Task: estimate the B2GP-PLYP-D3(BJ)//ωB97X-D3(BJ) result for the gas-phase dissociative ionization e⁻ + GeH(OMe)3 → GeH(OMe)2 + OCH3⁺ (rearranged) + 2 e⁻ (remark: not checked against measurements).
Answer: reaction threshold energy from thermochemistry at 0 K 11.11 eV

Q: What does PBEsol + Boltzmann transport with electron-phonon scattering give for YAu2 (space group I4/mmm) (remark: the same calculation in r2SCAN missed its lab check on Hall coefficients for a constant mean free path; the functionals disagree on the Hall coefficient's sign)?
A: The ordinary Hall effect (OHE) coefficient in a weak a-axis magnetic field at 295 K (negative for electrons) is -1.08 ×10⁻¹⁰ m³/C, the weak-field ordinary Hall constant at 295 K for a c-axis field (positive if hole-like) is 2.51 ×10⁻¹⁰ m³/C and the low-field ordinary Hall constant at 295 K, averaged over field directions (positive if hole-like) is 0.119 ×10⁻¹⁰ m³/C.

Q: What does transition-state theory on optB88-vdW//r2SCAN+rVV10 give for the reaction O-H* + HfCl4 → O-HfCl3* + HCl on alpha-cristobalite SiO2(101) with 4.9 surface hydroxyls per nm² present as single silanols (1.63 nm² cell, gas at 10 Pa) (remark: r2SCAN+rVV10 missed its lab check on sticking probabilities; a higher saddle may lie on the way)?
A: The Arrhenius activation energy for reaction from the adsorbed state (250 °C) is 0.23 eV, the log10 k_fwd (k_fwd in s⁻¹, adsorbed reactant) at 250 °C is 10.7, the log10 of the reverse rate constant in s⁻¹ at 250 °C is 11.9 and the log10 of the fraction of impinging molecules that react at 250 °C is 0.0.

Q: What does HSE06 ΔSCF on r2SCAN geometries give for an In atom (with a share of the trapped electrons; neighbours O at 2.06, 2.21, 2.41 and 2.42 Å; nearest metal In at 2.85 Å; 2.13 Å from the defect) at an O vacancy holding one H (charge -1; as H on metal; the missing O was bonded to 2 In, 1 Ga and 1 Zn; nearest metals In at 1.3 Å, In at 2.1 Å, Ga at 2.3 Å, Zn at 2.7 Å and Ga at 3.4 Å) in melt-quenched amorphous InGaZnO4 (quench rate 3 K/ps) (remark: not checked against measurements; a learned potential made the glass; metals trap two of the electrons, and in HSE06 such forms are almost never as stable as charge +1; without the cell's charged background, about 0.2 eV higher per unit of positive charge)?
A: The In 3d core-level shift (CLS) from the mean In binding energy in the pristine film is -0.32 eV.

Task: estimate the r2SCAN result for t-phase ZrO2 (P42/nmc) with 6.25% In (cation-site basis) and 1.56% compensating O vacancies (O-site basis) (clamped to the polar phase's (111) plane at +2% biaxial strain, in its own lowest orientation, one quasi-random Zr30In2O63 cell) (remark: the same calculation in r2SCAN+rVV10 missed its lab check; the tetragonal cell is distorted, and is tetragonal only on average).
Answer: mean static dielectric constant at fixed strain 35.2, static permittivity normal to the film at fixed strain, with its fourfold axis at about 55° to the film's normal 27.3, smallest eigenvalue of the static εr tensor at zero strain change 19.5, intermediate principal component of the static permittivity tensor (clamped) 32.6 and highest principal static k value at fixed strain 53.6

Task: estimate the r2SCAN result for GaAs (space group F-43m) (in tension along [221], other stresses relaxed).
Answer: volume change at 15% tensile strain 9.3 %, volume change at 17.5% tensile strain 11.0 % and volume change at 20% tensile strain 12.9 %

Q: What does scalar-relativistic r2SCAN give for the isolated neutral As–Rh diatomic system (lowest electronic state found, head-on collision, by centre-of-mass energy) (remark: not checked against measurements)?
A: The distance of closest approach at 1 eV is 1.717 Å, the distance of closest approach at 3 eV is 1.654 Å, the distance of closest approach at 10 eV is 1.520 Å, the distance of closest approach at 30 eV is 1.339 Å, the distance of closest approach at 100 eV is 1.104 Å and the distance of closest approach at 300 eV is 0.872 Å.

Q: What does r2SCAN+rVV10 give for the reaction [C2H3O2]* + MoF6 → F* + [C2H3O2]MoF5* at a full inhibitor layer of acetic acid (bound by AcOH → C2H3O2* + ½ H2; 5.6 per nm²), less one molecule per cell, on clean TiN(100) surface (1.78 nm² cell) (remark: not checked against measurements)?
A: The ΔETS (vs. separated reactants) is -1.86 eV and the ETS − EIS, with the adsorbed state as initial state (IS) is 2.09 eV.

Task: estimate the transition-state theory on rev-vdW-DF2//r2SCAN+rVV10 result for trimethylgallium adsorbed on a full inhibitor layer of aniline (bound by aniline + OH* → C6H6N* + H2O; 4.5 per nm²), less one molecule per cell, on amorphous Al2O3 with 7.2×10¹⁴ OH/cm² (1.11 nm² cell) (remark: not checked against measurements; one patch of a glass that a learned potential made; the slab has a lower form; with estimated vibrations).
Answer: kB T² d ln k_des/dT for molecular desorption at 250 °C 0.66 eV, common logarithm of k_des in s⁻¹ for the molecularly adsorbed species leaving intact at 150 °C 8.3, common logarithm of k_des in s⁻¹ for the molecularly adsorbed species leaving intact at 250 °C 9.8 and common logarithm of k_des in s⁻¹ for the molecularly adsorbed species leaving intact at 350 °C 10.8

Q: What does HSE06 give for hydrogen interstitial (H_i) in amorphous In-Zn oxide with In:Zn = 5:1 (174-atom sample no. 3, Fermi level at the conduction band minimum, against ½H2) (remark: a learned potential made the glass; not checked against measurements; includes a lasting rearrangement of the glass)?
A: The formation energy at the energetically preferred site for a hydroxyl beside a pair of trapped electrons, net charge -1 is -0.73 eV.

Task: estimate the harmonic transition-state theory on RPBE//rev-vdW-DF2 result for the reaction Co(iPr-amd)2* + H* → Co(iPr-amd)* + HiPr-amd* on Co/Si-terminated CoSi(100) (HiPr-amd: N,N'-diisopropylacetamidine, iPr-amd: N,N'-diisopropylacetamidinate) (remark: close to its periodic image, so may depend on the cell's size; the barrier may be far too high, as the path may not begin at the reactant's lowest pose).
Answer: log10(kf/s⁻¹) at 200 °C, per site at unit coverages 2.0, log10(kf/s⁻¹) at 300 °C, per site at unit coverages 4.0, log10(kf/s⁻¹) at 400 °C, per site at unit coverages 5.3 and log10(k_rev/s⁻¹) at 300 °C, per site at unit coverages -3.4

Task: estimate the ωB97M-V//ωB97X-D3(BJ) result for gaseous MoCp(CO)⁻ (quintet, anion of: carbonyl(cyclopentadienyl)molybdenum) (remark: a ground state's spin is unsure).
Answer: triplet energy relative to the quintet (without ZPE) 0.13 eV

Q: What does TASK give for gallium vacancy in the vicinity of the interface between a pseudomorphic Al0.5Ga0.5N layer and GaN(0001) (6.0 Å into the Al0.5Ga0.5N from interface 2, the N face, (000-1), of GaN against Al0.5Ga0.5N, at a site bonded to 4 N) (remark: one site in one model; the same calculation in HSE06 missed its lab check)?
A: The effective correlation energy U (negative for negative-U behavior), charge state -1 is 0.46 eV.

Q: What does r2SCAN+rVV10 on rescaled rev-vdW-DF2 geometries give for substitutional O at the Rh site 2.3 Å below the Al/Rh-terminated RhAl(110) surface (O relaxes off the site) (remark: the same calculation in rev-vdW-DF2 missed its lab check on pure metals; metastable, as the impurity lies over 1 eV lower away from the site)?
A: The formation energy of substitutional O on the Rh site relative to H2O(g) − H2(g) and Rh(s) is 2.55 eV.

Q: What does r2SCAN+rVV10 give for a neutral Ge atom on Si's site in otherwise bare Si(001)-2×1 surface with a full top layer of Ge atoms (2.36 nm² cell)?
A: The mean length of the Ge atom's bonds to the host (in the ninth atomic layer) is 2.39 Å.

Task: estimate the r2SCAN result for the Rh_{i} defect in beta-Si3N4 (net spin 1 μB at charge -2 and 0 μB at charge -3) (remark: one charge is never the lowest (negative U); the same atoms are lower as another defect; such barriers missed their lab check, and real ones can be far lower).
Answer: classical electron-capture energy barrier from the crossing of the configuration-coordinate curves, initial charge -2 0.00 eV, Marcus barrier for electron capture in charge state -2 0.01 eV and Eb (Marcus), hole capture, q = -3 1.73 eV